Calculated properties

compound  case  functional  remark  ΔE‡ (forward) [eV]  reverse barrier [eV]  energy of reaction (final minus initial state) [eV]
Si dangling orbital (•Si≡Ge2O) in the near-interface region of HfO2/SiO2 on (001)-oriented Si0.75Ge0.25 strained to the Si lattice  0.4 Å into the Si0.75Ge0.25 from interface 4, the lower (001) face of Si0.75Ge0.25 against SiO2, total charge +1, reaction: Si-H → H in one of that atom's back bonds  HISS  one path at one site in one model; a carrier stays in the bands, so the reacting atoms have another charge; the same calculation in HSE06 missed its lab check  2.18  0.14  2.04